Computed values

With r²SCAN, we obtain for Nb4ZnC3 (space group P63/mmc) a plasma frequency of 1.56 eV, a rms Fermi velocity of 2.86 ×10⁵ m/s, a resistivity times mean free path of 63.3 ×10⁻¹⁶ Ω m², a lowest plasma frequency of 1.08 eV, a highest plasma frequency of 1.76 eV and a resistivity times mean free path along best axis of 49.2 ×10⁻¹⁶ Ω m².

Calculations on Cs2CoVSe4 (space group Fddd) with r2SCAN+rVV10 yield a field gradient Vzz (Se) of 4.25 ×10²¹ V/m² and a field gradient's asymmetry (Se) of 0.26.

With r²SCAN, we obtain for Sc3Zr2In (space group Pmc21) a states at the Fermi level per eV per atom of its element (Sc 3d) of 0.60, a states at the Fermi level per eV per atom of its element (Zr 4d) of 0.74, a states at the Fermi level per eV per atom of its element (In 5s) of 0.012 and a states at the Fermi level per eV per atom of its element (In 5p) of 0.28.

Calculations on Sc5GeSb2 (space group Pnma) with r²SCAN yield a mean Bader charge (Sc) of 1.28 e, a mean Bader charge (Ge) of -2.37 e and a mean Bader charge (Sb) of -2.01 e.

With r²SCAN, we obtain for SbO(AsO4) (space group C2/c) an energy above hull of 9 meV/atom, a cohesive energy of 4.18 eV/atom, a density of 4.89 g/cm³ and a formation energy with spin-orbit coupling of -1.373 eV/atom.

With HSE06, we obtain for Cs2RbGdF6 (space group Fm-3m) a calculated band gap of 7.8 eV.

With r²SCAN, we obtain for Ba2SrBiO6 (space group P21/c) a calculated band gap with spin-orbit coupling of 0.00 eV.

Calculations on ordered AuIn1.5Ga4.5 (space group Immm) with r²SCAN yield a nearest neighbours (Ga–Ga) of 2.59 Å, a nearest neighbours (Au–Ga) of 2.65 Å and a nearest neighbours (In–Ga) of 3.01 Å.